r²SCAN run on Zr-Pd-Pt compound ZrPd5Pt2 (space group Pbam) finished: volume = 15.6 Å³/atom
r²SCAN run on strontium platinum gold germanide (Sr2PtAu3Ge4) (space group P-4m2) finished: volume = 21.1 Å³/atom
r²SCAN run on Ca-Ag-Al compound Ca3Ag4Al4 (space group I-43m) finished: volume = 22.6 Å³/atom
r²SCAN run on Ir-Fe-Ga compound Ir2FeGa (space group Fm-3m) finished: volume = 13.7 Å³/atom